## rhombohedral Ga3Se2 in R-3m, rhombohedral
GGA-PBEsol results
average DOS within approximately ±0.2 eV of the Fermi level: 0.275 states/eV per atom

## PbBeSSe in Cm
r²SCAN results
directional harmonic mean hole mass ⟨1/m_h*⟩⁻¹: 0.611 m0

## trigonal Al2Cr3NbC2 in P3m1, trigonal
HSE results
single-crystal elastic constant C33: 350.9 GPa
single-crystal elastic constant C44: 168.7 GPa
Poisson's ratio from the Hill-averaged bulk and shear moduli: 0.221
longitudinal sound speed in the polycrystalline material: 8.240 km s⁻¹
isotropic aggregate V_S: 4.930 km s⁻¹
elastic Debye temperature θ_D: 717.3 K

## Cd2Hg4S5Se in P3m1
Stillinger-Weber (force field) results
single-crystal elastic constant C44: 24.81 GPa
Poisson's ratio from the Hill-averaged bulk and shear moduli: 0.310
longitudinal sound speed in the polycrystalline material: 3.835 km s⁻¹
isotropic aggregate V_S: 2.010 km s⁻¹
elastic Debye temperature θ_D: 227.5 K